| Compound | Case | Method | Remark | Energy relative to the polar phase at that lattice [meV per formula unit] |
|---|---|---|---|---|
| bulk tetragonal (P42/nmc) Hf0.5Zr0.5O2 | ordered alloy, clamped to the polar phase's lattice in its (100) plane, pseudocubic indices, fourfold axis in the plane along the polar phase's long axis | RPBE on r²SCAN+rVV10 geometries | not checked against measurements | 64 |
| bulk tetragonal (P42/nmc) HfO2 | clamped to the polar phase's lattice in its (100) plane, pseudocubic indices, fourfold axis in the plane along the polar phase's long axis | r²SCAN+rVV10 | not checked against measurements | 90 |